| Formula | Space group | Functional | Result |
|---|---|---|---|
| BaPtSn2 | Cmcm | r2SCAN | elastic constant (C11) 112 GPa; elastic constant (C12) 38.3 GPa; elastic constant (C13) 64.9 GPa; elastic constant (C22) 70.1 GPa; elastic constant (C23) 34.5 GPa; elastic constant (C33) 94.9 GPa |
| Ca2Au3Si | Pmm2 | r2SCAN | elastic constant (C44) 25.0 GPa; elastic constant (C55) 27.7 GPa; elastic constant (C66) 30.6 GPa |